compound & system & method & remark & NQCC C_Q for ¹⁷O [MHz] & EFG asymmetry parameter η \\
\hline
amorphous indium-zinc oxide (1:3 In:Zn) & O atom (bonded to 4 Zn; 3.44 Å from the defect) at an O vacancy (charge +2; the missing O was bonded to 1 In and 3 Zn; nearest metals Zn at 2.4 Å, In at 2.4 Å, Zn at 2.5 Å, Zn at 2.7 Å and Zn at 2.9 Å) & r2SCAN & such values missed their lab check; a learned potential made the glass & -2.14 & 0.48 \\